r²SCAN with half a core hole gives an O atom (neighbours Ga at 1.88 Å (which has 4 O), Ga at 1.94 Å (4 O), Zn at 2.11 Å (4 O), Zn at 2.12 Å (4 O)) in a-Ga-Zn-O (cation ratio Ga:Zn = 1:1) (quenched sample no. 4, free of defects, convolved with a 1 eV broadening function, energies calibrated on the observed peak of ZnO) (remark: such values missed their lab check; a learned potential made the glass) a photon energy at which the O K-edge absorption cross section first reaches 0.25 Mb of 532.88 eV, a centroid energy of the O K-edge absorption spectrum between 528 and 548 eV of 538.94 eV and an energy of the absorption maximum in the single-peaked O K-edge spectrum of 535.9 eV.
DFT-HSE06 predicts that the Ga-vacancy pair (GaAs–VAs) in GaAs (gallium monoarsenide) (net magnetization 1 μB (q = -2), 0 μB (q = -3), metastable geometry for q = -2) (remark: one charge is never the lowest (negative U); the same atoms are lower as another defect; such barriers missed their lab check, and real ones can be far lower) has a classical electron capture barrier at charge -2 from the configuration coordinate diagram of 0.02 eV and a ΔE<sub>b</sub> for e⁻ capture (Marcus), initial charge state -2 of 0.04 eV.